Calculated properties

[HSEsol] BeZn3S2Se2 (Cmm2), neutral Be vacancy, 32-atom cell (remark: doubtful): cell spin magnetic moment = 0.250 μ_B, maximum site-projected spin moment = 0.033 μ_B
[hybrid DFT (HSE06)] ordered Ta0.5Nb0.5Mo (P4/mmm), substitutional W impurity at the Mo site (WMo), 25% W-doped: D(E) averaged from about 0.4 eV below to about 0.4 eV above EF = 0.615 states/eV per atom
[DFT (PBEsol)] IrZn2Ge (P63/mmc), (0001) surface, 12.3 Å film: work function Φ = 4.0 eV
[hybrid DFT (HSE06)] In7AlAs8 (R3m), neutral As vacancy (site 8 of 8), 48-atom cell (remark: doubtful: a hybrid seldom loses a moment, so this one has probably kept a false state from its start): computed largest gap near EF = 0.371 eV, computed energy gap between occupied and unoccupied states = 0.000 eV, cell spin magnetic moment = 0.000 μ_B, maximum site-projected spin moment = 0.001 μ_B
[DFT (PBEsol)] MgSbSe2Br (C2/m), (110) surface, 11.3 Å film: computed electronic band gap = 1.6 eV
[DFT (r2SCAN)] Ca6YSe8 (Fm-3m), neutral Se-site vacancy (VSe) (6-fold site), 30 atoms/cell: D(E) averaged from about 0.4 eV below to about 0.4 eV above EF = 0.007 states/eV per atom
[hybrid DFT (HSE06)] Al4GeSiO10 (Amm2), neutral H at an interstitial site (H_i), 48 atoms/cell: computed largest gap near EF = 5.303 eV, computed energy gap between occupied and unoccupied states = 0.000 eV
[PBEsol+D4] ordered MgSe0.5Te0.5 (R-3m) (remark: without LO-TO splitting): highest Γ-point phonon frequency = 309 cm^-1
[DFT (PBEsol)] TiPt9Pd2 (P4/mmm), substitutional Ag impurity at the Pd site (AgPd), 1/4 substitution: D(E) averaged from about 0.4 eV below to about 0.4 eV above EF = 1.033 states/eV per atom
[DFT (r2SCAN)] Cs3ClBr2 (P-3m1), neutral Cs vacancy (next to 3 Br and 3 Cl), 24-atom cell: computed largest gap near EF = 5.143 eV, computed energy gap between occupied and unoccupied states = 0.000 eV
[DFT (LDA)] TiCl2I (Cmcm) (remark: doubtful: the cell's symmetry or starting geometry may have kept it from a lower structure): D(E) averaged from about 0.4 eV below to about 0.4 eV above EF = 1.188 states/eV per atom, electron spin polarization in an energy window around EF = 11.86 %, maximum site-projected spin moment = 0.119 μ_B
[OFR2] ScPt2Zn (P4/mmm): D(E) averaged from about 0.2 eV below to about 0.2 eV above EF = 0.265 states/eV per atom, mean Fermi velocity ⟨vF⟩ = 7.925 10⁵ m/s
[HSEsol] K4InGa3S8 (P1) (remark: doubtful: it includes the strain energy of another functional's geometry): energy of mixing ΔE_mix (reference states: KInS2 and KGaS2, both in space group Pna21) = 2.111 meV per atom
[HSE12s] Ag2ZrCl6(0001) slab (R-3), t_film = 17.5 Å: electron affinity = 4.2 eV
[HSE03] Fe4PdNi5(110) slab (Pmmm), t_film = 8.2 Å: work function Φ = 4.6 eV
[DFT (PBEsol)] Ir2Co3Ag(11-20) slab (P3m1), t_film = 4.0 Å: D(E) averaged from about 0.2 eV below to about 0.2 eV above EF = 1.229 states/eV per atom, electron spin polarization in an energy window around EF = -22.33 %, maximum site-projected spin moment = 1.928 μ_B
[rev-vdW-DF2+SOC] PuOI (P4/nmm): total magnetic moment per atom = 1.6 μB per atom
[hybrid DFT (HSE06)] Ti4Fe2Ir4Pd2Zn3Ga (Fmm2): D(E) averaged from about 0.4 eV below to about 0.4 eV above EF = 0.195 states/eV per atom
[HISS] I (P2/c): computed largest gap near EF = 1.594 eV, computed energy gap between occupied and unoccupied states = 1.594 eV; vs lab value: I (Cmce): band gap = 1.3 eV
[DFT (LDA)] Y3As2PO12 (C222) (remark: doubtful: it includes the strain energy of another functional's geometry): formation enthalpy = -2.7 eV/atom
[PET-OMat-S (machine-learned potential)] Y6In2N(111) slab (Fm-3m), t_film = 16.6 Å: surface energy γ = 0.9 J m⁻²
[DFT (LDA)] Fe2Si (P-3m1): D(E) averaged from about 0.4 eV below to about 0.4 eV above EF = 0.814 states/eV per atom, electron spin polarization in an energy window around EF = 6.05 %, maximum site-projected spin moment = 2.432 μ_B
[hybrid DFT (HSE06)] Hf5Ti2C7 (C2/m), substitutional Si impurity at the C site (SiC) (site 2 of 4), 1/21 substitution: D(E) averaged from about 0.4 eV below to about 0.4 eV above EF = 0.122 states/eV per atom
[PET-OMAD-S (machine-learned potential)] PtSi2 (Pnnm), Ir substituting for Pt, 1 in 8: energy of substitution = 0.0 eV